Computed values

## KFeAgF₆ (100) (C2), 8.8-Å-thick slab
HSE06 results
maximum local spin moment: 4.194 Bohr magnetons

## Ba₂SrCr₂O₈ (R3m), neutral Va_Ba (6-fold site), 26-atom cell, μi = μi(pure element)
PBEsol results
formation energy E_f: 5.1 eV

## In5As2Sb3 (Cm), (010) surface, 4.5 Å film
LDA results
remark: doubtful: it includes the strain energy of another functional's geometry
surface energy σ: 0.5 J m-2

## 4Ha-tantalum diselenide, W_Ta (site 2 of 3), 1/16 substitution
r²SCAN results
remark: doubtful: the cells may differ in a second way, such as a distortion that only some of them made, so their differences needn't come from the stated change
DOS within ~0.4 eV of EF: 0.589 states/eV per atom

## Co₂NiAl (P4/mmm)
PBEsol results
DOS within ~0.4 eV of EF: 1.181 states/eV per atom
spin polarization near the Fermi level: -61.63 %
maximum local spin moment: 1.336 Bohr magnetons

## MoNi₂Zn (110) (P4/mmm), 11.1-Å-thick slab
BEEF-vdW results
DOS within ~0.2 eV of EF: 0.730 states/eV per atom

## Zr₂Ir₃PtSi₄ (C222)
PBEsol results
DOS within ~0.4 eV of EF: 0.385 states/eV per atom

## Sc₄ZrPd₅ (P4/mmm)
PBEsol results
average volume per atom: 18 Å^3/atom

## Ti₄NiPt₃Ge₄ (P4̄3m)
HSE06 results
average volume per atom: 17 Å^3/atom

## ZrNbNO₃ (100) (P2₁), 14.9-Å-thick slab
r²SCAN results
CBM depth below vacuum: 4.3 eV

## Ti₃Fe₈Pt (P3m1), neutral Va_Ti (next to 12 Fe and 4 Ti), 36-atom cell, μi = μi(pure element)
r²SCAN results
remark: doubtful
formation energy E_f: 3.9 eV

## Hf₅Ir₃ (P6₃/mcm)
TM results
DOS within ~0.4 eV of EF: 0.871 states/eV per atom

## ZrAgAl (P63/mmc)
r²SCAN results
average volume per atom: 19 Å^3/atom

## calcium pyroniobate (C2/m)
r²SCAN results
calculated lowest direct bandgap: 4.672 eV

## Ba5Ta4O15 (P-3m1), Ir substituting for Ta (3-fold site), 1 in 4
PBE0 results
net magnetic moment of the simulation cell (spin only): 2 Bohr magnetons
maximum local spin moment: 1.061 Bohr magnetons

## Cr₃GeC (Cmcm), Si_Ge, 1/6 substitution
r²SCAN results
DOS within ~0.4 eV of EF: 0.584 states/eV per atom
spin polarization near the Fermi level: 13.24 %
maximum local spin moment: 1.618 Bohr magnetons

## germanium dioxide (010) (Cc), 4.5-Å-thick slab
r²SCAN results
VBM depth below vacuum: 8.7 eV

## SrMgZn (P4/nmm)
PBEsol+D3(BJ) results
DOS within ~0.2 eV of EF: 0.698 states/eV per atom

## CaZnIn₅ (P4/mmm), Ga_In (12-fold site), 1/20 substitution
PBEsol results
DOS within ~0.4 eV of EF: 0.430 states/eV per atom

## Zr₅Te₆ (P3̄m1), Na_Zr (site 1 of 4), 1/15 substitution
WC results
DOS within ~0.4 eV of EF: 0.713 states/eV per atom

## Ca₂Ti₂S₃O₃ (Fmm2)
HSE06 results
average volume per atom: 16 Å^3/atom

## MgCd2SSe2 (Imm2), As substituting for Se, 1 in 10
r²SCAN results
net magnetic moment of the simulation cell (spin only): 1 Bohr magnetons
maximum local spin moment: 0.358 Bohr magnetons

## Sc₄In₂O (001) (I4/mmm), 22.6-Å-thick slab
HSE06 results
DOS within ~0.2 eV of EF: 0.272 states/eV per atom

## SnGeSi14 (R3m), neutral Si vacancy (site 9 of 14), 48-atom cell
r²SCAN results
average outward displacement of the defect's nearest neighbors: -0.552 Å
largest displacement magnitude among host-lattice atoms: 1.822 Å

## MgLaZn₂In (100) (I4̄m2), 4.4-Å-thick slab
HSE06 results
remark: doubtful: it includes the strain energy of another functional's geometry
surface energy σ: 1.0 J m-2

## NiAuZn₆ (P4/mmm), neutral Oᵢ, 32-atom cell, μi = μi(pure element)
PBEsol results
remark: doubtful: the cell's symmetry or starting geometry may have kept it from a lower structure
formation energy E_f: 0.4 eV

## Rh₄Co (I4/m)
r2SCAN+rVV10 results
calculated band gap: 0.0 eV

## MgZn3S2Te2 (Pm)
HSE06 results
ΔEf: -0.8 eV per atom

## alpha-tungsten trioxide (P4/ncc), Lu_W, 1/8 substitution
r²SCAN results
net magnetic moment of the simulation cell (spin only): 3 Bohr magnetons
maximum local spin moment: 1.177 Bohr magnetons

## KInP (C2/m)
HSE06 results
calculated widest DOS gap near the Fermi level EF: 1.143 eV
calculated ε(lowest unoccupied) − ε(highest occupied): 1.143 eV

## NbAlF₅ (C2/m)
BLYP results
average volume per atom: 14 Å^3/atom

## ordered Ta₁.₅Nb₀.₅Au (Fmm2)
r²SCAN results
DOS within ~0.4 eV of EF: 0.795 states/eV per atom
mixing energy relative to Nb₂Au and Ta₂Au in the I4/mcm structure: -0.513 meV atom⁻¹